Calculated properties

r²SCAN ΔSCF on HSE06 geometries run on layer of (001)-oriented m-HfO2 with an amorphous SiO2 underlayer, Hf atom (bonded to 7 O at 1.93 to 2.63 Å and 1 H at 1.96 Å; bonded to the added H; 1.3 Å into the monoclinic HfO2 from the interface) at interstitial H (charge -1; 1.2 Å into the monoclinic HfO2 from the interface) in a stack (remark: atoms' shifts narrowly missed their lab check; one small model of the interface; the frozen core made Hf's shifts 21% too large in test molecules) finished: Hf 4f core-level shift relative to the mean binding energy inside the defect-free monoclinic HfO2 = -0.73 eV
PBEsol ΔSCF on HSE06 geometries run on a-HfO2/a-InGaZn4O7 stack, Hf atom (bonded to 8 O at 2.05 to 2.49 Å; 5.9 Å into the amorphous HfO2 from the interface) in a stack (remark: atoms' shifts narrowly missed their lab check; one small model of the interface; the frozen core made Hf's shifts 21% too large in test molecules) finished: hafnium 4f binding energy minus its average over the interior of the amorphous HfO2 layer = -0.27 eV, initial-state Hf 4f core-level shift with respect to the average line position inside the a-HfO2 = -0.25 eV, final-state contribution to the Hf 4f core-level shift relative to the mean line inside the amorphous HfO2 = -0.02 eV
PBEsol ΔSCF on HSE06 geometries run on orthorhombic Hf0.5Zr0.5O2(100) on amorphous SiO2, Hf atom (bonded to 6 O at 2.04 to 2.22 Å; 2.2 Å from the defect's centre; 1.5 Å into the orthorhombic Hf0.5Zr0.5O2 from the interface) at an O vacancy (charge +2; 0.4 Å into the orthorhombic Hf0.5Zr0.5O2 from the interface) in a stack (remark: atoms' shifts narrowly missed their lab check; one small model of the interface; the alloy is an ordered stand-in; atoms move off their sites; the frozen core made Hf's shifts 21% too large in test molecules) finished: core-level Hf 4f binding-energy shift (relative to the mean line inside the orthorhombic Hf0.5Zr0.5O2 without the defect) = 0.86 eV, initial-state part of the Hf 4f shift (relative to the mean line inside the orthorhombic Hf0.5Zr0.5O2 without the defect) = 0.79 eV, Hf 4f final-state shift relative to the mean line of the defect-free orthorhombic Hf0.5Zr0.5O2 interior = 0.07 eV
PBEsol ΔSCF on r²SCAN geometries run on ZrHfO4 (Pc), O monovacancy complexed with an Al dopant on a Zr site, polar orthorhombic phase, Hf and Zr in alternate (001) planes, charge +1, on the O site with 2 Zr at 2.04 to 2.16 Å and 1 Hf at 2.13 Å, atom: Hf with 6 O at 2.01 to 2.15 Å, 2.3 Å from the defect (remark: such values missed their lab check, which had only other elements; the frozen core may make Hf's shifts 10 to 20% too large) finished: Hf 4f core-level shift relative to the perfect crystal = 0.25 eV
PBEsol ΔSCF on r²SCAN geometries run on Ru(0001)/a-HfO2/Ru(0001), Hf atom (bonded to 7 O at 2.01 to 2.30 Å; 5.2 Å into the amorphous HfO2 from the electrode's outer plane) in a stack (remark: atoms' shifts narrowly missed their lab check; one small model of the interface; the stack has a lower, rebuilt form; the shift's zero is unsure by a few tenths of an eV; the frozen core made Hf's shifts 21% too large in test molecules) finished: ΔBE(Hf 4f) vs. the mean in amorphous HfO2 at 3–5.5 Å from the metal = -0.39 eV, initial-state Hf 4f binding-energy shift, referenced to the average in the a-HfO2 at 3–5.5 Å from the metal = -0.46 eV, Hf 4f binding-energy shift due to final-state effects (reference: average line in amorphous HfO2, 3 to 5.5 Å from the metal) = 0.07 eV
PBEsol ΔSCF on r²SCAN geometries run on monoclinic HfO2 (P21/c), interstitial C, charge +4, atom: Hf with 7 O at 2.06 to 2.27 Å and 1 C at 2.66 Å, 2.7 Å from the defect (remark: such values missed their lab check, which had only other elements; the frozen core may make Hf's shifts 10 to 20% too large) finished: Hf 4f core-level shift relative to the perfect crystal = 1.06 eV
r²SCAN ΔSCF on HSE06 geometries run on GaN(0001) with an overlayer of HfO2, Hf atom (bonded to 7 O at 1.98 to 2.59 Å; 4.8 Å into the amorphous HfO2 from the interface at the Ga face (0001) of GaN) in a stack (remark: atoms' shifts narrowly missed their lab check; one small model of the interface; the frozen core made Hf's shifts 21% too large in test molecules) finished: hafnium 4f binding energy minus its average over the interior of the amorphous HfO2 layer = 0.22 eV
HSE06 ΔSCF on HSE06+D3(BJ) geometries run on HfO2 (amorphous) on MoS2 (monolayer), Hf atom (bonded to 6 O at 1.99 to 2.27 Å; 2.6 Å from the defect's centre; 5.1 Å into the amorphous HfO2 from the interface) at interstitial H (charge +1; 5.9 Å into the amorphous HfO2 from the interface) in a stack (remark: atoms' shifts narrowly missed their lab check; one small model of the interface; the frozen core made Hf's shifts 21% too large in test molecules) finished: EB − ⟨EB⟩ for Hf 4f (average taken inside the amorphous HfO2 without the defect) = 0.25 eV
r²SCAN ΔSCF run on TiN(001)–monoclinic HfO2(010)–TiN(001) sandwich structure, Hf atom (bonded to 6 O at 1.96 to 2.25 Å and 1 N at 2.88 Å; 2.8 Å from the defect's centre; 2.8 Å into the monoclinic HfO2(010) from the electrode's outer plane) at an O vacancy (2.0 Å into the monoclinic HfO2(010) from the electrode's outer plane) in a stack (remark: atoms' shifts narrowly missed their lab check; one small model of the interface; the stack has a lower, rebuilt form; without the defect, a final state screened by an electron from the metal, up to 1 eV under the poorly screened one; the frozen core made Hf's shifts 21% too large in test molecules) finished: defect-induced shift in the Hf 4f binding energy of the same atom = -0.53 eV
PBEsol ΔSCF on HSE06 geometries run on a-HfO2/a-Al2O3 stack, Hf atom (bonded to 6 O at 1.97 to 2.49 Å; 3.8 Å from the defect's centre; 0.5 Å into the amorphous HfO2 from the interface) at an O vacancy (charge 0; 4.1 Å into the amorphous HfO2 from the interface) in a stack (remark: atoms' shifts narrowly missed their lab check; one small model of the interface; the frozen core made Hf's shifts 21% too large in test molecules) finished: EB − ⟨EB⟩ for Hf 4f (average taken inside the amorphous HfO2 without the defect) = -0.43 eV, Hf 4f initial-state shift with respect to the average binding energy in the interior of the amorphous HfO2 without the defect = 0.00 eV, core-hole screening part of the hafnium 4f XPS peak shift from the mean position inside the defect-free amorphous HfO2 layer = -0.43 eV
PBEsol ΔSCF on HSE06 geometries run on a-HfO2/a-In2O3 stack, Hf atom (bonded to 5 O at 1.97 to 2.46 Å and 1 N at 2.05 Å; bonded to the added N; 0.9 Å into the amorphous HfO2 from the interface) at an O vacancy with added NH (charge +4; 1.3 Å into the amorphous In2O3 from the interface) in a stack (remark: atoms' shifts narrowly missed their lab check; one small model of the interface; includes a wider rearrangement of the stack; atoms move off their sites; the passivant doesn't stay bonded at the defect; the frozen core made Hf's shifts 21% too large in test molecules) finished: defect-induced shift in the Hf 4f binding energy of the same atom = 0.33 eV, initial-state term of ΔEB(Hf 4f) relative to the same atom in the defect-free model = 0.53 eV, ΔEB^final(Hf 4f), screening term only, vs. the same atom without the defect = -0.20 eV
PBEsol ΔSCF on r²SCAN geometries run on monoclinic HfO2(010) between W(110) electrodes with 5.6 more O per nm², Hf atom (bonded to 6 O at 1.98 to 2.38 Å; 3.5 Å from the defect's centre; 3.0 Å into the monoclinic HfO2(010) from the electrode's outer plane) at Cl on O's site (2.1 Å into the monoclinic HfO2(010) from the electrode's outer plane) in a stack (remark: atoms' shifts narrowly missed their lab check; one small model of the interface; includes a wider rearrangement of the stack; atoms move off their sites; without the defect, a final state screened by an electron from the metal, up to 1 eV under the poorly screened one; a final state screened by an electron from the metal, up to 1 eV under the poorly screened one; the frozen core made Hf's shifts 21% too large in test molecules) finished: defect-induced shift in the Hf 4f binding energy of the same atom = -0.11 eV, initial-state term of ΔEB(Hf 4f) relative to the same atom in the defect-free model = 0.20 eV, ΔEB^final(Hf 4f), screening term only, vs. the same atom without the defect = -0.31 eV
r²SCAN ΔSCF on HSE06 geometries run on amorphous HfO2 on amorphous InGaZnO4, Hf atom (bonded to 6 O at 1.98 to 2.27 Å; 2.5 Å into the amorphous HfO2 from the interface) in a stack (remark: atoms' shifts narrowly missed their lab check; one small model of the interface; the frozen core made Hf's shifts 21% too large in test molecules) finished: hafnium 4f binding energy minus its average over the interior of the amorphous HfO2 layer = 0.08 eV
r²SCAN ΔSCF on HSE06 geometries run on HfO2-covered, indium-terminated InAs(001), Hf atom (bonded to 7 O at 1.92 to 2.53 Å; 3.5 Å into the amorphous HfO2 from the interface) in a stack (remark: atoms' shifts narrowly missed their lab check; one small model of the interface; the frozen core made Hf's shifts 21% too large in test molecules) finished: hafnium 4f binding energy minus its average over the interior of the amorphous HfO2 layer = -0.16 eV
HSE06 ΔSCF run on a-La2O3/a-HfO2 stack, Hf atom (bonded to 7 O at 1.94 to 2.76 Å; 0.8 Å into the amorphous HfO2 from the interface) in a stack (remark: atoms' shifts narrowly missed their lab check; one small model of the interface; the frozen core made Hf's shifts 21% too large in test molecules) finished: hafnium 4f binding energy minus its average over the interior of the amorphous HfO2 layer = -0.35 eV
r²SCAN ΔSCF on HSE06 geometries run on Hf0.5Zr0.5O2/SiO2 on Si(001), Hf atom (bonded to 5 O at 1.96 to 2.17 Å; 0.7 Å into the amorphous SiO2 from the SiO2/Hf0.5Zr0.5O2 interface nearest the channel's upper face) in a stack (remark: atoms' shifts narrowly missed their lab check; one small model of the interface; a final state kept from drawing electrons into an empty level; the frozen core made Hf's shifts 21% too large in test molecules; includes this model's interface dipole) finished: hafnium 4f binding energy minus its average over the interior of the amorphous Hf0.5Zr0.5O2 layer = 0.72 eV
PBEsol ΔSCF on r²SCAN geometries run on ZnGaInO4 (P2/m), O self-interstitial complexed with a Hf dopant on an In site, Ga and Zn ordered in rows, charge +1, on the In site with 6 O at 2.17 to 2.23 Å and the O site with 1 Ga at 1.94 Å and 3 In at 2.21 to 2.23 Å, atom: Hf with 7 O at 2.07 to 2.35 Å, part of the defect (remark: such values missed their lab check, which had only other elements; the frozen core may make Hf's shifts 10 to 20% too large) finished: Hf 4f BE shift referenced to the hafnium-on-gallium defect with charge +1 = 0.18 eV
HSE06 ΔSCF run on a-HfO2/a-In3GaZn2O8 stack, Hf atom (bonded to 5 O at 1.95 to 2.15 Å and 1 F at 2.17 Å; bonded to the added F; 1.5 Å into the amorphous HfO2 from the interface) at an O vacancy with added F (charge +1; 0.6 Å into the amorphous In3GaZn2O8 from the interface) in a stack (remark: atoms' shifts narrowly missed their lab check; one small model of the interface; includes a wider rearrangement of the stack; the frozen core made Hf's shifts 21% too large in test molecules) finished: defect-induced shift in the Hf 4f binding energy of the same atom = 0.42 eV